DFT results

ScTa4B6 (Cmmm) by r²SCAN → electrons per atom (filled shells, Sc 3d) 2.0, band centre from the Fermi level (filled shells, Sc 3d) -2.96 eV, electrons per atom (filled shells, Ta 5d) 3.9, band centre from the Fermi level (filled shells, Ta 5d) -3.10 eV, electrons per atom (filled shells, B 2p) 2.5, band centre from the Fermi level (filled shells, B 2p) -4.35 eV
Cu₂MnTi₃S₈ (R3̄m, no. 166) by r²SCAN → electrons per atom (filled shells, Cu 3d) 9.6, band centre from the Fermi level (filled shells, Cu 3d) -2.52 eV, electrons per atom (filled shells, Mn 3d) 5.3, band centre from the Fermi level (filled shells, Mn 3d) -3.44 eV, electrons per atom (filled shells, Ti 3d) 2.6, band centre from the Fermi level (filled shells, Ti 3d) -3.43 eV
Pt8Cu2Ga (C2/m) by r²SCAN → electrons per atom (filled shells, Ga 4p) 2.2, band centre from the Fermi level (filled shells, Ga 4p) -4.99 eV
C₁₃H₁₁CuN₃O₆ (P1̄, no. 2) by r²SCAN+rVV10 → electrons per atom (filled shells, N 2p) 3.4, band centre from the valence band top (filled shells, N 2p) -4.93 eV, electrons per atom (filled shells, H 1s) 0.6, band centre from the valence band top (filled shells, H 1s) -6.39 eV
Y₈BiSb₅ (I4̄, no. 82) by r²SCAN+rVV10 → electrons per atom (filled shells, Sb 5s) 1.5, band centre from the Fermi level (filled shells, Sb 5s) -9.94 eV, electrons per atom (filled shells, Sb 5p) 3.8, band centre from the Fermi level (filled shells, Sb 5p) -3.16 eV
Sc₅HfIn₂ (Pbam, no. 55) by r²SCAN → electrons per atom (filled shells, In 5p) 2.8, band centre from the Fermi level (filled shells, In 5p) -2.12 eV
TlSc₂I₆ (C2/m, no. 12) by r²SCAN+rVV10 → electrons per atom (filled shells, Tl 6s) 2.0, band centre from the valence band top (filled shells, Tl 6s) -6.00 eV, electrons per atom (filled shells, Tl 6p) 1.0, electrons per atom (filled shells, Sc 3d) 1.7, band centre from the valence band top (filled shells, Sc 3d) -3.12 eV, electrons per atom (filled shells, I 5p) 5.3
NbFeGe (P4/nmm, no. 129) by r²SCAN → electrons per atom (filled shells, Ge 4p) 3.1, band centre from the Fermi level (filled shells, Ge 4p) -3.96 eV
ZrFeZn (Imma, no. 74) by r²SCAN → electrons per atom (filled shells, Zr 4d) 3.3, band centre from the Fermi level (filled shells, Zr 4d) -1.79 eV, electrons per atom (filled shells, Fe 3d) 6.8, band centre from the Fermi level (filled shells, Fe 3d) -2.42 eV, electrons per atom (filled shells, Zn 3d) 9.9, band centre from the Fermi level (filled shells, Zn 3d) -7.21 eV
Ti₅Si₃C (P6₃/mcm, no. 193) by r²SCAN → electrons per atom (filled shells, Ti 3d) 3.0, band centre from the Fermi level (filled shells, Ti 3d) -1.97 eV, electrons per atom (filled shells, Si 3p) 3.1, band centre from the Fermi level (filled shells, Si 3p) -2.99 eV, electrons per atom (filled shells, C 2p) 3.3, band centre from the Fermi level (filled shells, C 2p) -3.52 eV
C₇H₇NO (P2₁/c, no. 14) by r²SCAN+rVV10 → electrons per atom (filled shells, N 2p) 3.0, band centre from the valence band top (filled shells, N 2p) -6.07 eV
SrLa₂Co (R3m, no. 160) by r²SCAN → electrons per atom (filled shells, La 5d) 2.3, band centre from the Fermi level (filled shells, La 5d) -1.52 eV, electrons per atom (filled shells, La 4f) 0.2, band centre from the Fermi level (filled shells, La 4f) -1.34 eV, electrons per atom (filled shells, Co 3d) 8.0, band centre from the Fermi level (filled shells, Co 3d) -1.53 eV
Sr2Ni2GeN (Immm) by r²SCAN → electrons per atom (filled shells, N 2p) 4.5, band centre from the Fermi level (filled shells, N 2p) -4.00 eV
La₂Pd₄GaGe₃ (P4̄m2, no. 115) by r²SCAN → electrons per atom (filled shells, Ga 4s) 1.2, band centre from the Fermi level (filled shells, Ga 4s) -6.45 eV, electrons per atom (filled shells, Ga 4p) 2.0, band centre from the Fermi level (filled shells, Ga 4p) -2.85 eV, electrons per atom (filled shells, Ge 4s) 1.4, band centre from the Fermi level (filled shells, Ge 4s) -8.87 eV
NiTiTeO₆ (P3̄1c, no. 163) by r²SCAN+U → electrons per atom (filled shells, Te 5p) 1.2, band centre from the valence band top (filled shells, Te 5p) -5.53 eV, electrons per atom (filled shells, O 2p) 5.0, band centre from the valence band top (filled shells, O 2p) -2.61 eV
CrMn₂Pt (P4/mmm, no. 123) by r²SCAN → electrons per atom (filled shells, Cr 3d) 5.0, band centre from the Fermi level (filled shells, Cr 3d) -2.59 eV, electrons per atom (filled shells, Mn 3d) 5.6, band centre from the Fermi level (filled shells, Mn 3d) -3.17 eV, electrons per atom (filled shells, Pt 5d) 9.1, band centre from the Fermi level (filled shells, Pt 5d) -4.07 eV
BaSr₂CaPt (P4/mmm, no. 123) by r²SCAN → electrons per atom (filled shells, Ba 5p) 6.0, band centre from the Fermi level (filled shells, Ba 5p) -14.04 eV, electrons per atom (filled shells, Pt 5d) 9.6, band centre from the Fermi level (filled shells, Pt 5d) -2.94 eV
C₉H₁₀CoO₉ (P1̄, no. 2) by r²SCAN+U+rVV10 → electrons per atom (filled shells, O 2p) 4.8, band centre from the valence band top (filled shells, O 2p) -4.26 eV
BiHfSnO6 (P42nm) by r²SCAN → electrons per atom (filled shells, Bi 6s) 1.5, band centre from the Fermi level (filled shells, Bi 6s) -8.75 eV, electrons per atom (filled shells, Bi 6p) 1.2, band centre from the Fermi level (filled shells, Bi 6p) -4.91 eV, electrons per atom (filled shells, Hf 5d) 1.6, band centre from the Fermi level (filled shells, Hf 5d) -4.21 eV
K₄Ac₃PaSe₈ (R3̄m, no. 166) by r²SCAN+rVV10 → electrons per atom (filled shells, Pa 5f) 2.0, band centre from the Fermi level (filled shells, Pa 5f) -0.87 eV, electrons per atom (filled shells, Se 4p) 4.7, band centre from the Fermi level (filled shells, Se 4p) -3.79 eV
Rh6Pt (C2/m) by r²SCAN → electrons per atom (filled shells, Rh 4d) 8.1, band centre from the Fermi level (filled shells, Rh 4d) -3.09 eV, electrons per atom (filled shells, Pt 5d) 8.8, band centre from the Fermi level (filled shells, Pt 5d) -4.02 eV
Nb₂PtGa (Pmmm, no. 47) by r²SCAN → electrons per atom (filled shells, Nb 4d) 4.3, band centre from the Fermi level (filled shells, Nb 4d) -2.45 eV, electrons per atom (filled shells, Pt 5d) 8.8, band centre from the Fermi level (filled shells, Pt 5d) -4.19 eV, electrons per atom (filled shells, Ga 4s) 1.0, band centre from the Fermi level (filled shells, Ga 4s) -7.27 eV
KYb2F7 (Cmmm) by r²SCAN → electrons per atom (filled shells, F 2p) 5.6, band centre from the valence band top (filled shells, F 2p) -3.18 eV
YZrMo₄ (F4̄3m, no. 216) by r²SCAN → electrons per atom (filled shells, Y 4d) 2.1, band centre from the Fermi level (filled shells, Y 4d) -1.55 eV, electrons per atom (filled shells, Zr 4d) 2.9, band centre from the Fermi level (filled shells, Zr 4d) -1.38 eV, electrons per atom (filled shells, Mo 4d) 5.2, band centre from the Fermi level (filled shells, Mo 4d) -1.94 eV